First-principles data

With vdW-DF2, we obtain for Hf2SnSSe5 (space group Cm) (+2% [010] uniaxial strain) (remark: without LO-TO splitting) a highest zone-center phonon frequency of 282 cm⁻¹.
With DFT (LDA), we obtain for In2Ga4PAs5 (space group P3m1) a formation energy of -0.26 eV per atom.
With DFT (r2SCAN), we obtain for CoCuPt8 intermetallic (space group Cmmm) a theoretical band gap of 0.00 eV.
With DFT (PBEsol), we obtain for indium gallium aluminum antimonide (InGa2AlSb4) (space group C2/m) a lowest optical phonon at the zone centre (negative if imaginary) of 46.49 cm⁻¹.
With r2SCAN+rVV10, we obtain for ordered Mg0.6Zn0.4Te (space group I-4m2) a volume of 31.2 Å³ per atom.
Calculations on Mo7Ag intermetallic (space group P4/mmm) with WC yield a density of states within about 0.2 eV of the Fermi level of 0.847 states/eV per atom.
With DFT (PBEsol), we obtain for Ag3SiF7 (space group Cm) a volume of 13.7 Å³ per atom.
Calculations on strontium manganese tin germanide (Sr2Mn2SnGe) (space group Imma) with hybrid DFT (HSE06) (remark: not the ground state) yield a net magnetic moment of 1.62 μB per atom.
With PBEsol+D3(BJ), we obtain for In3AlSbAs3 (space group Pmm2) (at 2 GPa) a theoretical band gap of 0.00 eV.
With HISS, we obtain for YNiAuZn intermetallic (space group R3m) a bulk modulus of 93 GPa.
With SevenNet-l3i5 (machine-learned potential), we obtain for Ti4Cr (space group I4/m) a volume of 15.9 Å³ per atom.
With DFT (PBEsol), we obtain for IrCu2Al3 intermetallic (space group P-3m1) a volume of 13.1 Å³ per atom.
With r2SCANh, we obtain for YAgSSe (space group Cmm2) (+0.75% [010] uniaxial strain) a theoretical band gap of 1.90 eV.
With DFT (PBEsol), we obtain for radium tin fluoride (RaSnF6) (space group R-3) a volume of 15.5 Å³ per atom.
Calculations on GdScO2 (space group R-3m) (at 12 GPa) with DFT (r2SCAN) yield a net magnetic moment of 1.75 μB per atom.
With M06-SX, we obtain for Cd3Zn3S2Se4 (space group P3m1) (-1.6% uniaxial strain along [1-100]) a theoretical band gap of 1.82 eV.
With PBEsol+D3(BJ), we obtain for ZnAl3 (space group Cmmm) a density of states within about 0.2 eV of the Fermi level of 0.321 states/eV per atom and a mean Fermi velocity of 12.11 10⁵ m/s.
Calculations on Ga3Al2AsSb4 (space group R3m) (-1.6% uniaxial strain along [0001]) with DFT (PBEsol) yield a lowest optical phonon at the zone centre (negative if imaginary) of 32.27 cm⁻¹.
Calculations on HfTiSi2S8 (space group I-4m2) with DFT (LDA) yield a theoretical band gap of 0.77 eV.
Calculations on titanium aluminum carbide (Ti6Al2C) (space group Fm-3m) with WC yield a net magnetic moment of 0.15 μB per atom.
Calculations on Rb2LiSbCl6 (space group Fm-3m) (in the Rb2LiAlCl6 lattice) with hybrid DFT (HSE06) yield a theoretical band gap of 3.66 eV.
With DFT (r2SCAN), we obtain for AgSn3 intermetallic (space group R-3m) (remark: doubtful) a lattice constant c of 19.13 Å.
Calculations on sodium bismuth tin oxide (NaBiSn2O6) (space group R3) with DFT (PBEsol) yield a lowest optical phonon at the zone centre (negative if imaginary) of 122.2 cm⁻¹, a mean electronic relative permittivity of 5.155, a long-wavelength refractive index (mean over directions) of 2.271 and a birefringence (extraordinary less ordinary index) of -0.097.
Calculations on Zn2SnSiAs3P (space group P1) with hybrid DFT (HSE06) yield a highest zone-centre vibration of the computed cell of 444.6 cm⁻¹ and an energy of mixing from Zn2SnSiAs4 and Zn2SnSiP4 in the I-4 structure of 3.199 meV/atom.
Calculations on magnesium beryllium zinc selenide (MgBe2Zn2Se5) (space group R3m) (in the MgBe2Zn2S5 lattice) with LAK yield a theoretical band gap of 2.93 eV.
With DFT (r2SCAN), we obtain for La2AgIn3 intermetallic (space group P3m1) (under an applied pressure of 4.5 GPa) a volume of 26.0 Å³ per atom.
With vdW-DF-cx, we obtain for ThOF2 (space group Pmmn) a theoretical band gap of 4.57 eV.
Calculations on yttrium nickel gallium carbide (YNi2Ga2C) (space group P4/mmm) with PBEsol+SOC yield a density of states within about 0.2 eV of the Fermi level of 0.446 states/eV per atom.
Calculations on TeS2 (space group R-3m) (+3.6% uniaxial strain along [11-20]) with HSEsol yield a theoretical band gap of 0.35 eV.
With mBEEF, we obtain for BeInAlS4 (space group I-4) a mean electron effective mass of 0.32 electron masses.
Calculations on CdAl4As4Se (space group R3m) with DFT (r2SCAN) yield a formation energy of -0.65 eV per atom.
With MEAM (force field), we obtain for V5Ni (space group Cmmm) (at 3 GPa) a lowest optical phonon at the zone centre (negative if imaginary) of 122.9 cm⁻¹.